Q: What does r2SCAN give for As2B3Sb [I-4m2, #119] (at 2.5 GPa)?
A: The lowest ω_opt(Γ) (< 0 if imaginary) is 139.7 1/cm, the average κ_L at 300 K is 327.8 W/m·K, the κ_L (⊥ c, 300 K) is 399.5 W/m·K and the average lattice thermal conductivity of the isotopically pure crystal at 300 K is 407.1 W/m·K.

Q: What does optB88-vdW give for Cl4KMgRb [I4mm, #107]?
A: The hole eff. mass (directional harmonic avg.) is 2.296 mₑ.

Task: estimate the PBEsol result for Zr6CSb [R-3].
Answer: enthalpy of formation -0.44 eV atom⁻¹

Q: What does DD-PBE0 give for ordered RbNa0.5Li0.5S [P-4m2, #115] (on the lattice of K2NaLiS2)?
A: The calculated band gap E_g is 4.92 eV.

Task: estimate the HSE06+D3(BJ) result for ordered AuSeBr0.75Cl0.25 [P1, #1].
Answer: calculated band gap E_g 1.04 eV

Q: What does HSE06+BSE give for LiO [P42/mnm, #136]?
A: The ground-state direct-exciton binding energy is 3.846 eV and the energy of the first bright exciton is 4.944 eV.

Q: What does r2SCAN+D3(BJ)-ATM give for LuO3Y [Pnma, #62] (+4.5% biaxial strain in the (001) plane)?
A: The ⟨ε_∞⟩ is 4.123 and the polarization-averaged long-wavelength refractive index is 2.031.

Q: What does PBEsol give for ordered CaSe0.8Te0.2 [I4/m, #87]?
A: The static relative permittivity is 12.6.

Q: What does rMS-RPBEl give for delafossite AgInO2 (+2.4% uniaxial strain along [1-100])?
A: The strain energy per atom is 2.897 meV atom⁻¹ and the uniaxial normal stress (compression negative) is 2.786 GPa.

Q: What does SevenNet-l3i5 (machine-learned potential) give for Bi2O8SrZr [C2/m, #12]?
A: The modulus of rigidity (Hill average) is 52.09 GPa, the VRH Young's modulus is 135.9 GPa, the Poisson's ratio ν_H in the Hill approximation is 0.305, the v_L (polycrystal) is 5.275 km s⁻¹, the transverse acoustic velocity v_T in polycrystalline form is 2.796 km s⁻¹ and the θ_D from the mean sound velocity is 376.8 K.

Task: estimate the PBEsol result for LaRhF6 [R-3] (remark: doubtful).
Answer: CBM effective mass 1.86 mₑ

Task: estimate the r2SCAN0 result for As2Au5Cu [I4/mmm, #139] (remark: doubtful: it includes the strain energy of another functional's geometry).
Answer: ΔH_mix relative to Cu3As (Pm-3m) and Au3As (Pm-3m) -4.134 meV atom⁻¹